triclinic C8H7BrSe2 (P-1, #2) by LDA → harmonic mean of the directional hole effective masses 1.957 m0
BeCd3S2Se2 (R3m), on the lattice of BeZn3S2Se2 by PBEsol → harmonic mean of the directional hole effective masses 0.328 m0
rhombohedral ordered K0.5Li0.5NbS3 (R3, #146), +2% biaxial strain parallel to (10-10) by PBEsol → harmonic mean of the directional hole effective masses 0.659 m0, energy relative to the unstrained structure 2.783 meV/atom, direction-averaged in-plane stress σ_ip (positive for tension) 0.944 GPa
tetragonal Rb2GeClBr5 (I4mm, #107), +2.4% biaxial strain parallel to (001) by MGGAC (remark: doubtful) → harmonic mean of the directional hole effective masses 1.521 m0
C6Br4O6Ru2 (C2/m), +1.2% shear strain between [100] and [010] by GAM (remark: doubtful) → harmonic mean of the directional hole effective masses 5.853 m0
Sr2TeSe2 (I4/mmm), at 1 GPa by r2SCAN → harmonic mean of the directional hole effective masses 0.565 m0
monoclinic BaBi2O6 (C2/c, #15) by PBEsol (remark: doubtful: it relaxed to a cell whose proportions differ from the given one's by over 8%) → harmonic mean of the directional hole effective masses 2.056 m0
CdAlBSnO6 (R3) by PBEsol (remark: doubtful) → harmonic mean of the directional hole effective masses 1.542 m0
AlBiO3 (C2/m), +1% biaxial strain in the (001) plane by PBEsol (remark: doubtful) → harmonic mean of the directional hole effective masses 2.322 m0
monoclinic Li2ZnSiO4 (C2/m, #12) by GAM → harmonic mean of the directional hole effective masses 1.340 m0
monoclinic H8NC3Cl (P21/c, #14) by vdW-DF3-opt2 → harmonic mean of the directional hole effective masses 3.425 m0
SrTlAlSe4 (P4/nbm) by SG4 (remark: doubtful: the gap is so narrow that the bands may be inverted) → harmonic mean of the directional hole effective masses 0.982 m0
monoclinic NaLi2Ba3SbBi2 (Cm, #8) by PBEsol → harmonic mean of the directional hole effective masses 0.174 m0, ΔE vs. Amm2 order 3.538 meV/atom
HfTiNi2Si2 (R3m), -0.5% biaxial strain in the (0001) plane by TM → harmonic mean of the directional hole effective masses 0.893 m0, energy relative to the unstrained structure 1.057 meV/atom, direction-averaged in-plane stress σ_ip (positive for tension) -1.732 GPa
orthorhombic ordered MgSb0.5As1.5 (Cmc21, #36), at 0.5 GPa by PBEsol → harmonic mean of the directional hole effective masses 0.264 m0
rhombohedral ordered PbS0.2Te0.8 (R-3m, #166), +0.75% biaxial strain parallel to (11-20) by PBEsol → harmonic mean of the directional hole effective masses 0.113 m0, energy relative to the unstrained structure 0.946 meV/atom, direction-averaged in-plane stress σ_ip (positive for tension) 0.650 GPa
Pb3ZrTiSnO9 (Cm), -1% biaxial strain in the (010) plane by PBEsol → harmonic mean of the directional hole effective masses 0.666 m0, energy relative to the unstrained structure 2.098 meV/atom, direction-averaged in-plane stress σ_ip (positive for tension) -2.210 GPa
C5H4O3 (P21/c), at 8 GPa by r²SCAN+D4 → harmonic mean of the directional hole effective masses 2.811 m0
cubic MnZnSc4Se8 (F-43m, #216) by r2SCAN → harmonic mean of the directional hole effective masses 0.348 m0, largest atomic spin magnetic moment 4.379 Bohr magnetons
C2H6IAs (Pbca) by r²SCAN+D3(BJ)-ATM (remark: doubtful) → harmonic mean of the directional hole effective masses 4.477 m0
AgAlSe2O8 (C2/m), at 6 GPa by HLE17 (remark: doubtful) → harmonic mean of the directional hole effective masses 2.321 m0
cubic IrSbTe (P213, #198), -1% biaxial strain parallel to (111) by PBEsol → harmonic mean of the directional hole effective masses 0.268 m0, energy relative to the unstrained structure 3.690 meV/atom, direction-averaged in-plane stress σ_ip (positive for tension) -2.723 GPa
orthorhombic YAlO3 (Pnma, #62), +1% biaxial strain parallel to (100) by LMBJ (remark: doubtful) → harmonic mean of the directional hole effective masses 1.281 m0
orthorhombic ZnTe (Pnma, #62), at 0.5 GPa by r2SCAN → harmonic mean of the directional hole effective masses 0.321 m0; vs experimental value: ZnTe (F-43m) at ambient pressure: hole mass 0.65 m_e (298 K)
monoclinic ordered Cd0.2Zn0.8Se0.6Te0.4 (Cm, #8), +0.8% biaxial strain parallel to (001) by HSE06 (remark: doubtful) → harmonic mean of the directional hole effective masses 0.298 m0
monoclinic C3H3BrN2S3 (P21/m, #11) by LDA → harmonic mean of the directional hole effective masses 1.737 m0
trigonal HfSn4Se10 (P-3m1, #164), +1% biaxial strain parallel to (0001) by r²SCAN+rVV10 → harmonic mean of the directional hole effective masses 0.737 m0
orthorhombic CaTiO3 (Amm2, #38) by AM05 → harmonic mean of the directional hole effective masses 1.253 m0
GaAl2Sb3 (P3m1) by WC → harmonic mean of the directional hole effective masses 0.104 m0
C2H3N (Cmc21), at 3 GPa by LDA → harmonic mean of the directional hole effective masses 1.458 m0
C3H20N4Se10 (Fmm2) by HSE06+D3 (remark: doubtful) → harmonic mean of the directional hole effective masses 2.852 m0
monoclinic C4H7N3Te2 (P21/c, #14) by rVV10 (remark: doubtful: the gap is so narrow that the bands may be inverted) → harmonic mean of the directional hole effective masses 0.459 m0